Simulation summary

r²SCAN+SOC run on intermetallic CrMnCo2 in P4/mmm finished: anisotropy constant K = -0.36 MJ/m³, magnetocrystalline anisotropy energy = -0.027 meV per magnetic atom
r²SCAN+SOC run on Fe3Co4Ge2 in P-3m1 finished: anisotropy constant K = 0.33 MJ/m³, magnetocrystalline anisotropy energy = 0.031 meV per magnetic atom, anisotropy field = 0.51 T, magnetic hardness parameter √(K/(μ₀M_s²)) = 0.40, upper limit of the energy product = 450 kJ/m³